Task: estimate the MACE-MPA-0 (machine-learned potential) result for Li₂MnBr₂Cl₂ (Pmm2).
Answer: arithmetic mean of the Voigt and Reuss shear moduli 10.91 GPa, modulus of elasticity (Hill average) 27.98 GPa, ν (Hill average) 0.282, aggregate compressional wave velocity VP 3.391 km/s, polycrystalline transverse sound velocity 1.869 km/s and Debye temperature from elastic wave velocities 218.9 K

Task: estimate the BEEF-vdW result for the (11-20) facet of Y₄PtZn₂Al (R-3m) (d_slab = 12.4 Å).
Answer: DOS within ~0.2 eV of EF 0.713 states/eV per atom

Task: estimate the hybrid DFT (HSE06) result for La₃YNi₈ (Cm).
Answer: DOS within ~0.4 eV of EF 0.396 states/eV per atom

Q: What does PET-MAD-S 1.6 (machine-learned potential) give for CuSbSe (Pmn2₁)?
A: The lowest Γ-point phonon frequency excluding acoustic modes (imaginary reported as negative) is 54.67 cm⁻¹.

Task: estimate the DFT (r2SCAN) result for C on the P site (C_{P}) (site 2 of 2) in InGa₂PAs₂ (P3m1) (substitution level 1/8).
Answer: a-axis lattice constant 4.003 Å, c lattice constant 20.10 Å, average nearest-neighbor distance at the 4-coordinate dopant site 2.089 Å and relative change in volume per atom -2.103 %

Task: estimate the optB88-vdW result for the (10-10) facet of CoAl₅ (P-3m1) (d_slab = 12.1 Å).
Answer: DOS within ~0.2 eV of EF 0.584 states/eV per atom, degree of spin polarisation around EF -6.36 % and largest local spin magnetic moment μ_spin 0.609 Bohr magnetons

Task: estimate the DFT (r2SCAN) result for HfV₈W₃ (P3m1).
Answer: a-axis lattice constant 4.998 Å, c lattice constant 8.079 Å, calculated density 10.81 g cm⁻³, mean NN distance 2.604 Å and mean separation ⟨d⟩ between tungsten and its 16 closest neighbors 2.944 Å

Task: estimate the hybrid DFT (HSE06) result for a (110) surface slab of LaYAgCu (thickness ~8 Å, Au replacing the outermost Ag atoms).
Answer: WF 3.01 eV